Compound	Space group	Method	Calculated energy gap [eV]
KNaBi2Ti4O12	No. 38	r2SCAN meta-GGA	3.1
Zr3SiO8	No. 121	HSE06 hybrid DFT	5.7